Simulation summary

Formula	Symmetry	System	Theory	Result
PbSi5N8	#166	+3% biaxial strain in the (0001) plane	GFN1-xTB (tight binding)	strain energy 23.78 meV per atom; mean biaxial stress (tension positive) 12.44 GPa
In2Au2O3S3	#5	-1% biaxial strain in the (100) plane	SevenNet-0 (machine-learned potential)	strain energy 0.410 meV per atom; mean biaxial stress (tension positive) -0.363 GPa
MgNi2O3	P-3m1	-3% biaxial strain in the (0001) plane	PET-OMat-S (machine-learned potential)	strain energy 18.91 meV per atom; mean biaxial stress (tension positive) -11.24 GPa
Ge2HfN4	Cc	+1% biaxial strain in the (100) plane	PBEsol	strain energy 2.692 meV per atom; mean biaxial stress (tension positive) 3.669 GPa
HfPtS4	#10	+2% biaxial strain in the (100) plane	PBE+D3(BJ)	strain energy 6.730 meV per atom; mean biaxial stress (tension positive) 2.787 GPa
C	-	atomically thin sheet, +1.6% biaxial strain in its plane	PBEsol	strain energy 16.04 meV per atom; mean in-plane stress (σ_xx + σ_yy)/2 (negative in compression) 6.244 N/m
Y2C2IBr	-	atomically thin sheet, +3% uniaxial strain in its plane, at right angles to a shortest lattice vector	SevenNet-l3i5 (machine-learned potential)	strain energy 2.555 meV per atom; σ_2D (uniaxial, tensile positive) 1.156 N/m
MgCdZn8Se10	P3m1	+1.5% biaxial strain in the (10-10) plane	PET-OMAD-S (machine-learned potential)	strain energy 3.233 meV per atom; mean biaxial stress (tension positive) 1.477 GPa